Computed values

When rhombohedral CuSnCl3 (R-3c) is calculated with rev-vdW-DF2, the magnetic moment is 0.00 μB/atom. When Sc4B (R-3m) is calculated with DFT (r2SCAN) (remark: the magnetic order is undecided), the magnetic moment is 0.02 μB/atom. We ran DFT (PBEsol) on trigonal Na2In3Bi3 (P3m1) and found that its magnetic moment is 0.00 μB/atom. We ran DFT (r2SCAN) on monoclinic Sr3Nb2CS4 (Pm) and found that its magnetic moment is 0.00 μB/atom.